Simulation summary

Ce3Re2N6 [I4/mmm]; r2SCAN meta-GGA; states at Fermi level with spin-orbit coupling 1.14 per eV per atom